r²SCAN predicts that Na7O2Cl3 in Immm has a ρ of 2.23 g/cm³, a decomposition energy (negative if stable) of 123 meV per atom and a crystal binding energy relative to isolated atoms of 3.04 eV/atom. r2SCAN+rVV10 gives Tl5Se2Br in I4/mcm a ρ of 8.71 g/cm³, a decomposition energy (negative if stable) of -13 meV per atom and a crystal binding energy relative to isolated atoms of 2.90 eV/atom. r²SCAN gives Zr2Al4C5 in R-3m a ρ of 4.40 g/cm³, a decomposition energy (negative if stable) of 28 meV per atom, a crystal binding energy relative to isolated atoms of 6.31 eV/atom and a DOS(EF) of 0.17 per eV per atom. r2SCAN+rVV10 predicts that ThIr3B2 in P6/mmm has a ρ of 16.62 g/cm³, a crystal binding energy relative to isolated atoms of 7.71 eV/atom and a DOS(EF) of 0.30 per eV per atom. GGA-PBE predicts that Ba3YB3N6 in R-3m has a ρ of 4.38 g/cm³, a decomposition energy (negative if stable) of 205 meV per atom and a crystal binding energy relative to isolated atoms of 5.60 eV/atom. r²SCAN predicts that SmSF in Amm2 has a ρ of 6.40 g/cm³ and a decomposition energy (negative if stable) of 19 meV per atom. Measurements on SmSF (tetragonal PbFCl type, P4/nmm) find a density of 6.49 g/cm³ (X-ray density). r²SCAN predicts that Ca3N2 in P-3m1 has a ρ of 2.87 g/cm³ and a crystal binding energy relative to isolated atoms of 4.03 eV/atom. Experimentally, Ca3N2 (β, pseudohexagonal) has a density of 2.67 g/cm³ (theoretical density). r²SCAN predicts that KCdZrF7 in Cmcm has a ρ of 3.95 g/cm³, a decomposition energy (negative if stable) of 16 meV per atom and a crystal binding energy relative to isolated atoms of 4.80 eV/atom. r²SCAN predicts that CsNiGe in Pnma has a ρ of 4.56 g/cm³, a crystal binding energy relative to isolated atoms of 3.20 eV/atom and a DOS(EF) of 0.247 per eV per atom. r²SCAN gives post-aragonite BaCO3 a ρ of 4.93 g/cm³, a decomposition energy (negative if stable) of 47 meV per atom and a crystal binding energy relative to isolated atoms of 6.04 eV/atom. As measured, BaCO3 (witherite, Pnma) has a density of 4.29 g/cm³ (specific gravity). r2SCAN+rVV10 predicts that RbI7 in P21/c has a ρ of 4.39 g/cm³ and a crystal binding energy relative to isolated atoms of 1.78 eV/atom. r²SCAN predicts that Cs4Al2O5 in P-3m1 has a ρ of 4.77 g/cm³, a decomposition energy (negative if stable) of 26 meV per atom and a crystal binding energy relative to isolated atoms of 4.51 eV/atom.